Crystal & Space group & System & Method & Remark & Result \\
\hline
gaseous GeMe3(CF3) & - & name: trimethyl(trifluoromethyl)germane & ωB97X-D3(BJ) & - & Hirshfeld charge on the Ge atom 0.39 e; Hirshfeld charge on each methyl ligand -0.07 e; Hirshfeld charge on the trifluoromethyl ligand -0.20 e \\
the reaction Al(N(CH3)2)3Cl* → Al(N(CH3)2)3* + Cl* on Al/Ir-terminated IrAl(110) & - & - & rev-vdW-DF2 & - & Al-Cl distance in the transition state (breaking bond) 2.73 Å; magnitude of the transition state's imaginary frequency (rigid slab) 35 cm-1; net Bader charge on the adsorbate in the transition state -0.27 e; zero-point correction to the forward barrier -0.06 eV \\
amorphous In-Ga-Zn oxide (In:Ga:Zn = 10:1:1) & - & O atom (neighbours In at 2.11 Å (which has 6 O), In at 2.12 Å (4 O), Zn at 2.13 Å (4 O), In at 2.28 Å (3 O); 3.35 Å from the defect) at an O vacancy (charge 0; the missing O was bonded to 3 In; nearest metals In at 1.3 Å, In at 1.9 Å, In at 2.5 Å, In at 3.6 Å and In at 3.6 Å), 1 eV broadening, energy scale calibrated to ZnO's measured peak & r2SCAN with half a core hole & such values missed their lab check; a learned potential made the glass; includes a lasting rearrangement of the glass & onset of the O K-edge absorption (where the cross-section reaches 0.25 Mb) 531.30 eV; centroid of the O K-edge absorption (over 528 to 548 eV) 538.13 eV; peak energy of the O K-edge absorption (1st of 3 peaks) 533.4 eV; peak energy of the O K-edge absorption (2nd of 3 peaks) 538.1 eV; peak energy of the O K-edge absorption (3rd of 3 peaks) 547.0 eV \\
gas-phase ion-pair formation e⁻ + SiMe2(SH) → SiMe(SH)⁺ + CH3⁻ + e⁻ & - & - & B2GP-PLYP-D3(BJ)//ωB97X-D3(BJ) & not checked against measurements & thermochemical threshold energy at 0 K 10.38 eV \\
lone gallium atom on a free-standing one-layer 1H-WS$_{2}$ membrane with one missing S atom in the top face & - & where it lands from above & r2SCAN+rVV10 & - & Bader charge of Ga 0.41 e; Hirshfeld moment of Ga 0.06 μB; net spin moment 1 μB; shortest Ga-W distance 3.17 Å \\
the gas-phase dissociation TaCl(NH2)⁻ → Ta(NH2)⁻ + Cl & - & - & ωB97M-V//ωB97X-D3(BJ) & not checked against measurements; a ground state's spin is unsure & dissociation energy at 0 K 5.73 eV \\
interstitial O impurity at an asymmetric Σ27 grain boundary in fcc Cu, (1 -4 1)/(-11 -4 5), misorientation 35.4° & - & site ranked 83 of 91 from the most stable by a learned potential, 1.23 solute atoms per nm² & PBEsol + Landauer transport & the same calculation in r2SCAN missed its lab check on pure metals' clean boundaries & specific resistance added to the clean boundary's 0.128 fΩ m²; specific resistance 0.295 fΩ m²; mean electron reflection probability 25.1 %; Landauer conductance per area 0.8493 ×10¹⁵ S/m² \\
tetragonal (P42/nmc) ZrO$_{2}$ co-doped with Y on 6.25% and Ce on 3.12% of the cation sites, with compensating vacancies on 1.56% of the O sites & - & stress-free, one quasi-random Zr29Y2CeO63 cell & GGA-PBEsol & the same calculation in r2SCAN+rVV10 missed its lab check & energy relative to the polar Pca21 phase -5.5 meV per formula unit \\
LiAl & Fd-3m, #227 & randomly placed Al vacancies, 6.2 per 100 lattice sites, or 12% of the Al sites & LDA on PBEsol geometries & many defects may have changed form on relaxing & density of states at the Fermi level 0.21 states/(eV atom) \\
the gas-phase reaction Mg(NHtBu)2 → Mg(NHtBu) + NHtBu & - & - & a collision-limit estimate on PBE0-D3(BJ) & not checked against measurements & log10 of an upper bound on the high-pressure rate constant in s⁻¹ (200 °C) -14.0; log10 of an upper bound on the high-pressure rate constant in s⁻¹ (300 °C) -8.0; log10 of an upper bound on the high-pressure rate constant in s⁻¹ (400 °C) -3.9 \\
amorphous In-Ga-Zn oxide (In:Ga:Zn = 2:1:1) & - & H atom (neighbours Zn at 1.67 Å (which has 4 O), In at 1.94 Å (4 O); nearest O at 2.53 and 2.73 Å; H at 2.11 Å) at an O vacancy holding two H (charge +1; as two H on metals; the missing O was bonded to 1 In, 1 Ga and 2 Zn; nearest metals In at 1.8 Å, Zn at 2.2 Å, Zn at 2.2 Å, Ga at 2.3 Å and Zn at 3.5 Å) & LAK on r2SCAN geometries & a learned potential made the glass; the structure isn't a minimum in HSE06; this form is never the stable one in HSE06 & isotropic ¹H hyperfine coupling 452 MHz; principal ¹H hyperfine value (smallest in size) 450 MHz; principal ¹H hyperfine value (middle in size) 452 MHz; principal ¹H hyperfine value (largest in size) 453 MHz \\
free-standing brookite TiO$_{2}$ nanosheet with (010) faces and 6 cation layers & - & indexed on a 9.2 × 5.4 × 5.1 Å cell, bare & one-shot HSE06 on r2SCAN+rVV10 orbitals and geometries & not checked against measurements; these methods wrongly put other TiO2 phases below rutile & energy relative to the bulk rutile (P42/mnm) phase 179.0 meV per cation; energy of the crystal that it was cut from relative to the bulk rutile (P42/mnm) phase -42.7 meV per cation \\
hydrolytic cleavage of the Si-C bond in aqueous Si(OSiH$_{3}$)$_{2}$(OH)-CH$_{3}$ (a cluster representing a low-k OSG dielectric) & - & 3 further explicit waters, in pure water, an alternative to the lowest path found, direct path with no adduct & PBE0-D3(BJ)/SMD//B3LYP-D4 & this method missed its lab check & Gibbs energy barrier at 25 °C (largest rise from the reactants or any minimum reached first) 202.5 kJ/mol \\
diamond cubic Si & Fd-3m & interstitial Sc, charge +1, spin 1, about C3v symmetry, nucleus: Si with 4 Si at 2.32 to 2.49 Å and 1 Sc at 2.51 Å, 2.51 Å from the atom with the most spin, mean of 3 alike & DD-PBE0 on HSE06 geometries & the ground state is unsure; the isotropic part lacks core polarization & isotropic ²⁹Si hyperfine coupling a -27.6 MHz; axial ²⁹Si hyperfine coupling b (A∥ = a + 2b) -1.42 MHz \\
ordered Mg$_{0.5}$Zn$_{0.5}$Ag & Fm-3m, #225 & r2SCAN structure & HSE06 + Boltzmann transport with a constant mean free path & not checked against measurements & transverse orbital magnetoresistance Δρ/ρ (averaged over three axes, with field times mean free path at 100 T nm) 0.83 %; transverse orbital magnetoresistance Δρ/ρ (averaged over three axes, with field times mean free path at 1000 T nm) 22 %; longitudinal orbital magnetoresistance Δρ/ρ (averaged over three axes, with field times mean free path at 100 T nm) 0.27 %; longitudinal orbital magnetoresistance Δρ/ρ (averaged over three axes, with field times mean free path at 1000 T nm) 9.7 % \\
O interstitial in amorphous In-Ga-O (In:Ga = 2:1) & - & at a site where it rests at charge 0 as a peroxide ion, with O bonded to In at 2.15 Å, In at 2.15 Å, and O bonded to Ga at 1.93 Å, In at 2.30 Å & HSE06 hybrid DFT & a learned potential made the glass; not checked against measurements, and a related check on crystals missed; one site in one model & transition level above valence band (0/-2) 2.02 eV \\